Calculated properties

amorphous InGaZnO4 (a-InGaZnO4), O atom (bonded to 2 In and 2 Zn; 2.99 Å from the defect) at interstitial H (charge +1; as a hydroxyl; nearest metals Ga at 2.3 Å, Zn at 2.4 Å, Zn at 2.6 Å, In at 2.8 Å and In at 2.8 Å) | r2SCAN (remark: such values missed their lab check; a learned potential made the glass; includes a lasting rearrangement of the glass) | ¹⁷O quadrupole coupling constant (C_Q) 1.12 MHz | EFG asymmetry parameter η 0.82
amorphous oxide with a metal composition of In:Ga:Zn = 4:2:3, O atom (bonded to 2 In and 1 Ga; 2.77 Å from the defect) at an O vacancy (charge +2; the missing O was bonded to 3 In; nearest metals In at 2.3 Å, In at 2.4 Å, In at 2.7 Å, Ga at 3.0 Å and Zn at 3.1 Å) | r2SCAN (remark: such values missed their lab check; a learned potential made the glass; includes a lasting rearrangement of the glass) | ¹⁷O quadrupole coupling constant (C_Q) 4.58 MHz | EFG asymmetry parameter η 0.85
a-In-Zn-O (cation ratio In:Zn = 1:5), O atom (bonded to 4 Zn at 1.94 to 2.01 Å), defect-free, quenched sample 1 | r2SCAN (remark: such values missed their lab check; a learned potential made the glass) | ¹⁷O quadrupole coupling constant (C_Q) -1.75 MHz | EFG asymmetry parameter η 0.37
a-In-Zn-O (cation ratio In:Zn = 1:1), O atom (bonded to 3 In and 1 Zn; 2.59 Å from the defect) at an O vacancy holding two H (charge +2; as one H on metal and a hydroxyl; the missing O was bonded to 2 In and 1 Zn; nearest metals Zn at 1.9 Å, In at 2.0 Å, In at 2.3 Å, In at 3.2 Å and In at 3.4 Å) | HSE06 on r²SCAN geometries (remark: such values missed their lab check; a learned potential made the glass) | ¹⁷O quadrupole coupling constant (C_Q) -2.62 MHz
amorphous oxide with a metal composition of In:Ga:Zn = 5:1:6, O atom (bonded to 2 In and 1 Zn at 1.92 to 2.10 Å), defect-free, quenched sample 2 | HSE06 on r²SCAN geometries (remark: such values missed their lab check; a learned potential made the glass; the sign means little, as η is near 1) | ¹⁷O quadrupole coupling constant (C_Q) 4.30 MHz
amorphous oxide with a metal composition of In:Ga:Zn = 3:1:1, O atom (bonded to 3 In at 2.06 to 2.15 Å) (the lower in coupling of 2 such), defect-free, quenched sample 1 | r2SCAN (remark: such values missed their lab check; a learned potential made the glass) | ¹⁷O quadrupole coupling constant (C_Q) -3.02 MHz | EFG asymmetry parameter η 0.57
amorphous oxide with a metal composition of In:Ga:Zn = 5:1:3, O atom (bonded to 1 In and 3 Zn; 2.61 Å from the defect) at an O vacancy holding two H (charge 0; as two H on metals; the missing O was bonded to 3 In and 1 Zn; nearest metals In at 2.0 Å, In at 2.5 Å, Zn at 2.5 Å, In at 2.7 Å and In at 2.8 Å) | r2SCAN (remark: such values missed their lab check; a learned potential made the glass; includes a lasting rearrangement of the glass) | ¹⁷O quadrupole coupling constant (C_Q) -2.67 MHz | EFG asymmetry parameter η 0.63
amorphous oxide with a metal composition of In:Ga:Zn = 2:1:1, O atom (bonded to 3 In and 1 Ga; 2.56 Å from the defect) at an O vacancy (charge 0; the missing O was bonded to 2 In, 1 Ga and 1 Zn; nearest metals Zn at 1.4 Å, In at 2.3 Å, In at 2.4 Å, Ga at 2.4 Å and Zn at 3.5 Å) | LAK on r²SCAN geometries (remark: such values missed their lab check; a learned potential made the glass; it may ionize in a larger cell) | ¹⁷O quadrupole coupling constant (C_Q) 3.66 MHz